Calculated properties

Q: What does r2SCAN+rVV10 give for one Ca atom on free-standing monolayer 1H-MoSe2 with two Se vacancies, one in each face and as close as they can be (where it lands, in a periodic sheet of 79 atoms)?
A: The absolute HOMO level on the vacuum scale, atom side is -4.47 eV and the lowest unoccupied molecular orbital (LUMO) energy with respect to the vacuum on the atom's side of the sheet is -3.76 eV.

Q: What does HSE06+rVV10 on r2SCAN+rVV10 geometries give for lone potassium adatom on suspended monolayer 1H-MoTe2 with a molybdenum monovacancy (adatom binding site, substrate supercell of 62 atoms)?
A: The absolute HOMO level on the vacuum scale, atom side is -4.17 eV and the lowest unoccupied molecular orbital (LUMO) energy with respect to the vacuum on the atom's side of the sheet is -3.29 eV.

Task: estimate the r2SCAN+rVV10 result for single Cs atom on freestanding 1H-WS2 monolayer with two adjacent S vacancies in the top S layer (deposited from above, final relaxed position, 79 atoms in the periodic sheet).
Answer: absolute HOMO level on the vacuum scale, atom side -4.07 eV and lowest unoccupied molecular orbital (LUMO) energy with respect to the vacuum on the atom's side of the sheet -3.70 eV

Q: What does HSE06+rVV10 on r2SCAN+rVV10 geometries give for a single Mn adatom on free-standing pristine monolayer h-BN under 2% biaxial tensile strain (adatom binding site, substrate supercell of 72 atoms)?
A: The absolute HOMO level on the vacuum scale, atom side is -4.63 eV and the lowest unoccupied molecular orbital (LUMO) energy with respect to the vacuum on the atom's side of the sheet is -1.51 eV.